Calculated properties

Crystal	Symmetry	System	Theory	Result
KTi(HPO4)(PO4)	Pc	-	r2SCAN+U	formation enthalpy -2.53 eV atom⁻¹
AgInSiSe4	I-4	-	r2SCAN+rVV10	mass density 5.30 g/cc; signed distance to the hull of all other phases (positive above) -3 meV per atom; cohesive energy 3.58 eV atom⁻¹
MgNb₃N₄	Cmmm	(201) surface	r2SCAN meta-GGA	work function φ 2.82 eV
copper aluminum telluride	I4̄2d	-	Meep, on r2SCAN with the gap of HSE06	wire grid polariser extinction ratio (ER) at 365 nm 19.5 dB; optical transmittance of the wire grid at a wavelength of 365 nm 70 %